DFT results

Crystal; Symmetry; Case; Method; Remark; Result
L12 AgPd3; -; -; PBEsol+SOC; doubtful; avg. Fermi velocity vF 3.068 10⁵ m/s
CoMo; Pm-3m; -; HLE17; "not the ground state; doubtful"; avg. Fermi velocity vF 5.146 10⁵ m/s
In2Se; P-3m1; on the lattice of In2Te; LDA; doubtful; avg. Fermi velocity vF 7.596 10⁵ m/s
CoRhRu2; P2/m; -; HSE06; -; avg. Fermi velocity vF 6.196 10⁵ m/s
AgPtZn2; P4/mmm; -; SCAN+rVV10; doubtful; avg. Fermi velocity vF 11.46 10⁵ m/s
ZnZr3; Pmmm; -; HSE06; doubtful; avg. Fermi velocity vF 3.087 10⁵ m/s
Ni2PdSn; P4/mmm; -; r2SCAN; -; "avg. Fermi velocity vF 1.659 10⁵ m/s; intraband plasma frequency ωp (isotropic average) 1.751 eV; free-carrier plasma energy in the ab plane 1.695 eV; bare c-axis plasma frequency ωp,c 1.859 eV; direction-averaged resistivity scaling figure of merit (ρ0λ) 34.35 10⁻¹⁶ Ω m²; ρλ figure of merit for basal-plane transport 39.66 10⁻¹⁶ Ω m²"
Sc2TeS; R3m; -2% biaxial strain in the (11-20) plane; r2SCAN; -; "avg. Fermi velocity vF 2.702 10⁵ m/s; total energy per atom referenced to zero strain 9.832 meV atom⁻¹; average in-plane stress (σxx + σyy)/2 (tensile > 0) -3.803 GPa"
NiAs-type titanium monoselenide; P63/mmc; (11-20)-plane biaxial strain: +2%, cell clamped out of plane; r2SCAN; doubtful; avg. Fermi velocity vF 2.334 10⁵ m/s
Cu3Au-type CrPt3; -; (001) biaxial strain, ε = -0.75%; r2SCAN; doubtful; avg. Fermi velocity vF 3.114 10⁵ m/s
VCu; P4/mmm; -; PBEsol; -; avg. Fermi velocity vF 3.944 10⁵ m/s
AuPAs; P3m1; -; HSE06; doubtful; avg. Fermi velocity vF 9.851 10⁵ m/s